At the PBEsol ΔSCF on r²SCAN+rVV10 geometries level, a C atom (in a molecule with no bond to the surface; bonded to 3 H and C; one of 3 alike) of intact adsorbed B(OEt)3 on silanol-terminated SiO$_{2}$ (α-cristobalite, (101) face) with 4.9 single ≡Si–OH sites per nm² (surface coverage 0.61 nm⁻²) (remark: not checked against measurements) shows a core-level C 1s binding-energy shift (relative to C bonded to 3 H and C in gaseous B(OEt)3) of 0.17 eV.